Computed values

PBE0@PBE run on InGaO3 (space group R-3, #148), (0001) facet, 14.1-Å-thick slab finished: calculated bandgap energy = 4.06 eV [experiment: bulk InGaO3 (β-Ga2O3 type, C2/m): band gap = 3.3 eV (approximate)]